P63mc BeO(10-10) on P4bm Ba2TiSi2O8(100) / r2SCAN+rVV10 with HSE06 band edges / VBO (film − the substrate) 0.596 eV / CBO (film − the substrate) 4.33 eV
La2Zr2O7(110) (Fd-3m)/Si3Ge(112) (P-4m2) [diamond structure (110)] interface / r2SCAN+rVV10 with HSE06 band edges / VBO (film − the substrate) -3.49 eV / CBO (film − the substrate) 1.24 eV
Pbam Ti9Se2(010) on Fddd TiSi2(010), fit 2 / r2SCAN+rVV10 / work of interfacial separation 2.32 J/m² / minimum interfacial distance 2.49 Å / ΔΦ (film relative to the substrate) -0.301 eV
Re(10-10) (P6_3/mmc) grown on GaN(10-10) (P6_3mc) / r2SCAN+rVV10 / minimum interfacial distance 1.97 Å / interface dipole potential 0.234 eV